First-principles data

| compound | symmetry | case | method | remark | result |
|---|---|---|---|---|---|
| aluminum nitride | P6_3mc | cleavage through a sheet of Sn on Al sites in the (10-10) plane, wurtzite structure, 1.62 Sn per nm² or 1 per 4 primitive cells of the plane, neutral cell, cut between atomic planes 1.79 Å apart, with Al and N outermost on both sides, with Sn on the relaxed surface after cleaving | DFT-r2SCAN | may depend on the slab's thickness; may be a surface state | ionization energy from the highest occupied level of the Sn-containing surface 5.41 eV |
| Ga2O3 | C2/m | (010) surface, β-gallia-type structure, axes b < c < a, β = 104°, 13.7 Å slab, relaxed in the 1×1 cell, a cut that shares one atomic plane's atoms between the two sides, with Ga and O outermost on both sides | DFT-r2SCAN | a lower structure may be missing; may depend on the slab's thickness; the clean faces are a reconstruction, which may need heat to form; may be a surface state | ionization potential (IP) of the highest occupied state 7.24 eV |
| CaO | Fm-3m | (100) surface, 16.8 Å slab, relaxed in the 1×1 cell, cut between atomic planes 2.40 Å apart, with Ca and O outermost on both sides | DFT-r2SCAN | may be a surface state | ionization potential (IP) of the highest occupied state 4.24 eV |